DFT results

Sr6Se5S (C2/m), Sr 3d5/2 core level
functional: hybrid DFT (HSE06)
binding energy from the valence band top: 131.11 eV